DFT results

Task: estimate the MVS result for a freestanding sheet of gallium selenide (bilayer, 0° twist, Se atop Se).
Answer: conduction band minimum below the vacuum level 3.34 eV

Task: estimate the mBEEF result for a freestanding sheet of boron monoselenide (double layer, interlayer rotation 180°, Se–Se eclipsed across the interface).
Answer: conduction band minimum below the vacuum level 2.98 eV